Simulation summary

When BaMo2O6Sr (P4/mmm, no. 123) (-3.6% equibiaxial strain in (001)) is calculated with PBEsol, the lattice constant a is 3.845 Å, the cell parameter along the c axis is 8.137 Å, the density is 7.080 g/cm³, the mean nearest-neighbour distance is 2.104 Å, the minimum distance from Mo to its nearest neighbors is 1.923 Å and the maximum first-shell bond length around molybdenum is 2.068 Å.
When hcp Hf (P63/mmc) (at 4.5 GPa) is calculated with PBEsol, the ρλ perpendicular to the c-axis is 14.95 10⁻¹⁶ Ω m² and the c-axis resistivity–mean free path product is 10.79 10⁻¹⁶ Ω m².
When CSTa2 (R-3m, no. 166) (-3.6% equibiaxial strain in (10-10)) is calculated with r2SCAN, the DOS within ~0.2 eV of E_F is 0.389 states/eV per atom, the mean Fermi velocity ⟨v_F⟩ is 5.402 10⁵ m/s, the strain energy is 48.31 meV/atom and the half-trace of the in-plane stress tensor (compression negative) is -15.93 GPa.
We ran MACE-MPA-0 (machine-learned potential) on rhombohedral silver bismuth diselenide (R-3m, no. 166) (+3.6% uniaxial strain parallel to [11-20]) and found that its strain energy is 4.924 meV/atom and its stress along the uniaxial loading direction (positive for tension) is 1.744 GPa.